DFT results

We ran r2SCAN+D3(BJ) on C2H7N3Se2 (P-1) (remark: doubtful: two programs disagree under rVV10) and found that its reciprocal of the direction-averaged inverse hole effective mass is 2.745 m₀. When PdSiS2Se (C2/m) is calculated with r2SCAN+rVV10, the reciprocal of the direction-averaged inverse hole effective mass is 3.441 m₀.